Calculated properties

an isolated pair of neutral Se and In atoms, lowest electronic state found, relative to the separate atoms by scalar-relativistic ωB97M-V (remark: not checked against measurements) -> interaction energy (1.4 Å apart) 30.89 eV, interaction energy (1.5 Å apart) 19.32 eV, interaction energy (1.6 Å apart) 11.51 eV, interaction energy (1.8 Å apart) 2.688 eV, interaction energy (2 Å apart) -1.124 eV, interaction energy (2.2 Å apart) -2.516 eV
amorphous In-Ga-Zn oxide (In:Ga:Zn = 4:1:1), O atom (bonded to 2 In and 1 Ga; 2.81 Å from the defect) at an O vacancy (charge 0; the missing O was bonded to 2 In and 2 Ga; nearest metals Ga at 1.5 Å, Ga at 1.7 Å, In at 2.3 Å, In at 2.4 Å and Ga at 3.4 Å) by r²SCAN (remark: not checked against measurements; a learned potential made the glass; the structure isn't a minimum in HSE06; with the core hole its sign may differ) -> initial-state O 1s binding-energy shift (relative to its element's mean in the defect-free film) 0.24 eV, initial-state O 1s binding-energy shift (relative to the same atom without the defect) -0.02 eV
gaseous i-C3F7CN, name: heptafluoroisobutyronitrile by r2SCAN-D4//ωB97X-D3(BJ) (remark: this method's mean absolute error is over its lab check's limit) -> vertical ionization energy 12.51 eV
amorphous SiO2 network averaging 1/6 OH group per Si atom (model stoichiometry Si36O75H6), reaction Si-OH + HF → Si-F + H2O of one molecule with one Si-OH bond, mean value for 3 representative bonds by r2SCAN on r2SCAN+rVV10 geometries (remark: the same calculation in r2SCAN+rVV10 missed its lab check on reaction energies; the glass is a bond-switching model) -> reaction energy (from the free gas and the empty glass, with the by-product removed to the gas, negative if favourable) -0.33 eV
RuCp2 adsorbed on bare TiN(100), associative (non-dissociative) adsorption at 0.86 nm⁻² by r2SCAN+rVV10 -> net Bader charge on the adsorbate -0.04 e, work function change on adsorption -0.37 eV
otherwise H-saturated Ge(001)(2×1), reaction Si4H10(g) → Si2H5* + Si2H5* (dissociative adsorption) at the two atoms of one dimer (bare Ge and bare Ge), 2.56 nm² surface cell by HSE06-D3(BJ)//r2SCAN+rVV10 (remark: not checked against measurements) -> adsorption energy before reaction (negative if bound) -0.92 eV, reaction energy (from the separated reactants to the product) -2.66 eV
the aqueous reaction H3PO4 + SiF3(OB(OH)2) → SiF3(OP(O)(OH)2) + B(OH)3, undissociated molecules at 1 mol/L in pure water, no explicit solvent by r2SCAN-D4/SMD//B3LYP-D4 (remark: checked against only a few measurements) -> Gibbs energy of reaction at 25 °C 9.8 kJ/mol
gas-phase ion-pair formation e⁻ + Bi(vinyl) → Bi⁺ + C2H3⁻ + e⁻ by CCSD(T)//ωB97X-D3(BJ) (remark: not checked against measurements; an atom's spin-orbit lowering may be too small) -> thermochemical threshold energy at 0 K 8.66 eV
Al3Zr (I4/mmm), W on Al's site, the 4e Al site, D023 structure by LAK + defect scattering theory (remark: not checked against measurements) -> residual resistivity in the dilute limit (averaged over directions) 43.3 μΩ cm per at.%
gaseous YCl, name: yttrium monochloride by binary-encounter-Bethe (BEB) theory on Hartree-Fock orbitals with an ωB97M-V threshold (remark: not checked against measurements; Hartree-Fock's electronic state may differ from DFT's) -> electron-impact ionization rate coefficient (Maxwellian electrons, kT = 2 eV) 2.3e-15 m³/s, electron-impact ionization rate coefficient (Maxwellian electrons, kT = 3 eV) 9.3e-15 m³/s, electron-impact ionization rate coefficient (Maxwellian electrons, kT = 5 eV) 3.3e-14 m³/s, electron-impact ionization rate coefficient (Maxwellian electrons, kT = 10 eV) 1.1e-13 m³/s
conversion of adsorbed CH2CHCHCHCHCHCC and adsorbed oxygen into adsorbed CHCHCHCHCHCHCC and adsorbed OH on Cu(111) by r2SCAN+rVV10//rev-vdW-DF2 (remark: not checked against measurements) -> reaction energy (each species adsorbed separately) -0.26 eV
solid C8H18Si2 (SMILES C[Si](C)(C)C#C[Si](C)(C)C), molecular solid crystallizing in P21/c, primitive cell containing 2 formula units by rev-vdW-DF2 -> density 0.993 g/cm³, lattice constant along the unique axis 10.316 Å, lowest optical phonon wavenumber at Γ 44 cm-1
zinc blende SiC, point defect B_C, 3C polytype, charge +1, spin 1, about C3v symmetry, nucleus: B with 4 Si at 1.93 to 2.02 Å, part of the defect and with the most spin by r2SCAN on HSE06 geometries (remark: the ground state is unsure; in a test radical the isotropic part was over 25% off the all-electron value) -> isotropic ¹¹B hyperfine coupling a 25.9 MHz, axial ¹¹B hyperfine coupling b (A∥ = a + 2b) -10.0 MHz
amorphous Al2O3 with 7.2 OH groups/nm², Cl atom (in Cl3Hf; bonded to Hf; Cl-Hf 2.42 Å) of the adsorbed product of the step O-H* + HfCl4 → O-HfCl3* + HCl, adsorbate coverage of 0.90 per nm² by r2SCAN+rVV10 (remark: one small patch, and a learned potential made the glass; the surface is metastable, as it has a lower form; the product may have lower forms) -> height above the adsorbate-free surface's top heavy atom 0.0 Å
orthorhombic ZrRhGe (Pnma, #62), r²SCAN geometry, b < a < c setting by LAK + Boltzmann transport with a constant mean free path (remark: the same calculation in r2SCAN missed its lab check) -> apparent carrier density from the size of the mean Hall coefficient at 295 K 9.53 ×10²² cm⁻³, Hall mobility at 295 K per nm of mean free path 0.382 cm²/(V s)
isolated Ir adatom on Ir(111) with in-surface Ge at a concentration of 1/4 ML by r2SCAN+rVV10 (remark: the adatom is metastable, as it's lower once it enters or rearranges the surface; the adatom is partly embedded, or the surface buckles under it; the added element's arrangement is assumed) -> distance to the nearest Ge atom (at its lowest site) 2.30 Å, height above the clean surface's outermost atom (at its lowest site) 1.47 Å, Bader charge (at its lowest site) -0.25 e, magnitude of its Hirshfeld spin moment (at its lowest site) 0.52 μB